Calculated properties

Formula & Space group & System & measured & Method & Remark & Result \\
\hline
AlCd₂LiSe₄ & I4̄, No. 82 & nickel-on-aluminum substitution, on 1 of 5 sublattice sites & - & PBEsol & - & substitution energy 3.16 eV \\
AgAu₃ & Pmm2, No. 25 & - & - & HSE06 & - & density of states within about 0.4 eV of the Fermi level 0.216 states/eV per atom \\
Co₃Mo₂Nb₂ & P3m1, No. 156 & - & - & r²SCAN & - & shear modulus (Hill average) 139.4 GPa; Young's modulus (Hill average) 352.2 GPa; Poisson's ratio (Hill average) 0.264; longitudinal speed of sound in a polycrystal 6.734 km/s; transverse speed of sound in a polycrystal 3.816 km/s; elastic Debye temperature 527.4 K \\
W4S6TeSe & Pm & - & - & rev-vdW-DF2 & - & bulk modulus 55 GPa \\
ordered Cd₀.₈Zn₀.₂Se₀.₂Te₀.₈ & Cm, No. 8 & - & - & LDA & - & mean electron effective mass 0.04 electron masses \\
Fe₂Si & P3̄m1, No. 164 & - & a = 4.052 Å (hexagonal) & PBEsol & - & lattice constant a 3.883 Å; lattice constant c 4.775 Å \\
Ni₄MnY₂P₃ & P4̄m2, No. 115 & iron-on-manganese substitution, on 1 of 4 sublattice sites & - & HSE06 & - & density of states within about 0.4 eV of the Fermi level 0.333 states/eV per atom; spin polarisation near the Fermi level -4.59 %; net spin moment of the cell 17.62 μB; largest spin moment on one atom 4.043 μB \\
Ti₃Hf₂CN₄ & I4mm, No. 107 & oxygen-on-nitrogen substitution (site 2 of 4), on 1 of 20 sublattice sites & - & r²SCAN & - & substitution energy -1.36 eV \\
ZrCo2P2 & P-3m1 & - & - & PBEsol & - & bulk modulus 192 GPa \\
BaAgCuSb2 & - & (100) film, about 7 Å thick (on the ordered crystal's own axes), with Co for the outermost Cu & - & HISS & - & net magnetic moment 0.27 μB per atom \\
InCuSiSe₄ & I4̄, No. 82 & gallium-on-silicon substitution, on 1 of 5 sublattice sites & - & r²SCAN & - & substitution energy 0.20 eV \\
RhRb₄O₅ & I4, No. 79 & - & - & PBEsol & - & largest spin moment on one atom 1.168 μB \\
CaMgSn6 & P4/mmm & Y substituting for Ca, 1 in 4 & - & HSE06 & - & density of states within about 0.4 eV of the Fermi level 0.411 states/eV per atom \\
CdNaAs(110) & F4̄3m, No. 216 & 13.8 Å slab & - & r²SCAN & - & surface energy 0.41 J/m² \\
BaTi4S8 & R-3m & Se substituting for S (site 1 of 2), 3.12% Se & - & r2SCAN+D3(BJ)-ATM & - & density of states within about 0.4 eV of the Fermi level 0.501 states/eV per atom \\
LiInSi2O6 & C2/c & (001) surface, 10.1 Å film & - & r2SCAN+D3(BJ) & - & ionization potential 6.22 eV \\
ordered CdSe₀.₄Te₀.₆ & Imm2, No. 44 & - & - & bond-order (force field) & - & volume 31.3 Å³ per atom \\
ordered Sr₀.₇₅Ca₀.₂₅FeO₃ & P4/mmm, No. 123 & - & - & HSE06 & - & density of states within about 0.4 eV of the Fermi level 0.086 states/eV per atom; spin polarisation near the Fermi level 99.34 %; largest spin moment on one atom 3.605 μB \\
WMnSr₂O₆ & P2₁/c, No. 14 & neutral vacant oxygen site (site 1 of 3), 40-atom supercell & - & HSE06 & not the ground state & calculated widest gap near the Fermi level 1.102 eV; calculated gap between filled and empty levels 0.000 eV; net spin moment of the cell 18 μB; largest spin moment on one atom 4.349 μB \\
GeS₂(010) & Fdd2, No. 43 & 20.7 Å slab & - & HSE06 & - & calculated smallest direct gap 2.745 eV \\
ordered CdSiAs₀.₅P₁.₅ & C2, No. 5 & - & - & PBEsol & - & formation energy -0.18 eV per atom \\
PdMgSr(100) & Pnma, No. 62 & 15.0 Å slab & - & mBEEF & doubtful: it includes the strain energy of another functional's geometry & surface energy 0.80 J/m² \\
ZnCd₂SSe₂(112̄0) & P3m1, No. 156 & 8.3 Å slab & - & PBEsol & - & electron affinity 4.21 eV \\
Sn₅In₂Ir₅ & I4mm, No. 107 & neutral vacant tin site (site 1 of 2), 36 atoms per supercell, pure elements as reference & - & PBEsol & - & formation energy 3.26 eV \\